{"compound": "MnCo6P4", "space_group": "P-6m2", "system": "Ni substituting for Co (11-fold site), 16.7% Ni", "method": "DFT (LDA)", "density of states N(E) averaged over approximately EF ± 0.4 eV [states/eV per atom]": 0.600, "spin polarization near the Fermi level [%]": -32.25, "net spin magnetization integrated over the cell [Bohr magnetons]": 3.649, "highest spin magnetic moment among all atomic sites [Bohr magnetons]": 3.203}
{"compound": "Pt₂Ni₄Al₅Ga", "space_group": "Imm2, #44", "system": "middle pair", "method": "DFT-r2SCAN", "shortest Ga–Ga distance [Å]": 4.009}
{"compound": "wolframite-type zinc molybdenum oxide", "system": "Sb_Mo, 1 in every 4 substituted", "method": "DFT-HSE06", "calculated widest band gap in the vicinity of the Fermi level [eV]": 2.845, "calculated occupied-unoccupied gap [eV]": 0.433, "net spin magnetization integrated over the cell [Bohr magnetons]": 1, "highest spin magnetic moment among all atomic sites [Bohr magnetons]": 0.243, "experiment": "undoped ZnMoO4 (wolframite, P2/c): band gap = 3.22 eV"}
{"compound": "Hf₃ZrS₅Se₃", "space_group": "P3m1, #156", "system": "Lu_Hf (site 2 of 3), 1 in every 9 substituted", "method": "DFT-PBEsol", "remark": "doubtful: it includes the strain energy of another functional's geometry", "substitutional energy [eV]": 0.1}